Calculated properties

At the DFT (r2SCAN) level, rhombohedral DyNaS₂ in R3̄m shows a percentage of the total Raman spectral area in the strongest line of 69.